DFT results

[hybrid DFT (HSE06)] silicon carbide, diffusion of silicon-site boron via silicon vacancies, 4H, neutral charge state, unpaired electrons: 1 (remark: this method missed its lab check): barrier height for (0 0 1) in-plane migration = 7.11 eV
[r2SCAN with HSE06 band edges] Sr2ScSbO6 (P2_1/c, No. 14), cobalt substitutional on scandium (Co(Sc)) (remark: further charges may be stable): no. of unpaired electrons for defect charge 0 = 4, no. of unpaired electrons for defect charge -1 = 3, no. of unpaired electrons for defect charge -2 = 2
[DD-RSH-CAM] CsSm(CO3)2 (C2/c, No. 15), interstitial hydrogen atom (H(i)) (remark: 4f levels left out): charge-state transition level (−1/+1) referenced to the VBM = 5.73 eV, charge-state transition level (−1/+1) under the CBM = 3.07 eV
[hybrid DFT (HSE06)] Mg5(BO3)3F (Pnma, No. 62), sulfur substitutional on fluorine (S(F)) (remark: further charges may be stable): charge-state transition level (+2/+3) referenced to the VBM = 1.30 eV, charge-state transition level (+2/+3) under the CBM = 5.96 eV, charge-state transition level (+1/+2) referenced to the VBM = 1.53 eV, charge-state transition level (+1/+2) under the CBM = 5.74 eV, charge-state transition level (0/+1) referenced to the VBM = 2.54 eV, charge-state transition level (0/+1) under the CBM = 4.73 eV
[DFT (r2SCAN)] Ag2ZnSiSe4 (I-4, No. 82): formation energy = -0.47 eV/atom
[DFT (r2SCAN)] TaNi4Pd intermetallic (F-43m, No. 216), (110) face, terminated by half a plane of Ni, with TaNi2Pd beneath: tensile surface stress τ averaged over in-plane directions = 2.1 N/m
[DFT (r2SCAN)] zirconium silicate (I4_1/amd, No. 141), yttrium–nitrogen defect pair (Y(Zr)–N(O)): metastable charge-state transition level (+2/+3) referenced to the VBM = 0.57 eV
[DFT (r2SCAN)] CuCrSnS4 (copper chromium tin sulfide) (Imma, No. 74), (110) face, terminated by half a plane of Cu, with S beneath: outward relaxation of surface Cu atoms relative to the slab center = -0.97 angstrom
[DFT (r2SCAN)] Ti3Al0.5Si0.5C2 (P6_3/mmc, No. 194), chemically disordered alloy: formation energy = -0.91 eV/atom
[DFT (r2SCAN)] gamma-dicalcium silicate (Pnma, No. 62), Ca–Si antisite pair, charge: 0: energy required to interchange two atoms on nearby lattice sites = 4.57 eV
[DFT (r2SCAN)] Ba4La2RuSbO12 (C2/m), neutral O vacancy, site 4i at 0.09 0 0.87, O-rich: E_form = 4.26 eV
[DFT (r2SCAN)] Ti6Pb2O (titanium lead oxide) (P-3m1, No. 164), (10-11) face, Pb-terminated, with Ti beneath: workfunction = 3.80 eV
[r2SCAN with HSE06 band edges] 4H-ZnS (P63mc), Fe on Zn's site, site 2a at 0 0 0: emission linewidth at room temperature for electron capture by the +1 charge state = 0.30 eV
[hybrid DFT (HSE06)] cubic scandium oxide, magnesium–magnesium defect pair (Mg(Sc)–Mg(Sc)) (remark: the host may rearrange around Mg_Sc–Mg_Sc(+2); the host may rearrange around Mg_Sc(+1)): binding energy E_b for Fermi level at the host's own trapped hole's level (isolated defects minus complex) = 0.89 eV
[r2SCAN+rVV10] Sn0.741Hf0.259Se2 (P-3m1, No. 164), chemically disordered alloy: mixing energy per atom (ΔE_mix) = 34.4 meV per atom, Ω (regular solution model) = 0.537 eV per shared site, crystal density = 6.16 g cm⁻³, excess volume over the linear Vegard interpolation between end members = 0.9 %
[r2SCAN with HSE06 band edges] orthorhombic cadmium diphosphide, silicon substitutional on phosphorus (Si(P)), on the 4a site, fractional coordinates 0.12, 0.44, 0.35: ZPL (e⁻ capture at q = 0) = 1.44 eV, structural relaxation energy after a defect of charge 0 captures an electron = 0.15 eV, mean energy of the phonons coupled to electron capture by a center of charge 0 = 31 meV, lower bound on the HR factor for electron capture at charge 0 = 5.0, configuration-coordinate crossing-point barrier for electron capture by the 0 charge state = 2.73 eV, vertical emission energy for radiative electron capture by the 0 state = 1.29 eV
[r2SCAN+rVV10] Bi3S4 (bismuth sulfide) (C2/m, No. 12), (001) face, terminated by half a plane of Bi, with S beneath: workfunction = 3.70 eV
[hybrid DFT (HSE06)] LuCuO2 (P63/mmc), (10-10) surface, ending in CuO2 over 2 Lu, from the bulk band edges: EA = 1.92 eV
[hybrid DFT (HSE06)] ZnCoPdO4 (Imma), (101) surface, ending in Co over Zn, from the bulk band edges: EA = 2.00 eV
[r2SCAN with HSE06 band edges] Li3Zn2SbO6 (C2/m, No. 12), cobalt substitutional on zinc (Co(Zn)), optimal growth conditions for forming the defect: defect formation energy at the valence band maximum (q = +2) = -3.18 eV, defect formation energy at the valence band maximum (q = +1) = -2.34 eV, defect formation energy at the valence band maximum (q = 0) = 0.10 eV, defect formation energy at the valence band maximum (q = -1) = 4.57 eV
[r2SCAN with HSE06 band edges] Ba4MgSi2N6 (Fddd), O on N's site, site 32h at 0.09 0.37 0.44 (remark: further charges may be stable): charge-state transition level (0/+1) referenced to the VBM = 2.53 eV, charge-state transition level (0/+1) under the CBM = 0.02 eV
[DFT (r2SCAN)] Ag1.875Cu1.125PS4 (Pmn2_1, No. 31), chemically disordered alloy: mean atomic volume = 19.7 Å3/atom
[DFT (r2SCAN)] NiHg4 (Im-3m), (100) surface, ending in half a plane of Hg over Ni: outward relaxation of surface Hg atoms relative to the slab center = 0.18 angstrom
[DFT (r2SCAN)] Tm2Mo3Si4 (thulium molybdenum silicide) (P2_1/c, No. 14), (010) face, TmMo-terminated, with Si beneath: outward relaxation of surface Mo atoms relative to the slab center = -0.24 angstrom, outward relaxation of surface Tm atoms relative to the slab center = 0.01 angstrom